First-principles data

When NaTl2BiF6 (C2/c) (element: F) is calculated with r2SCAN, harmonic, the single-axis r.m.s. atomic displacement √⟨u²⟩ of F at T = 298 K (r2SCAN meta-GGA) is 0.173 Å.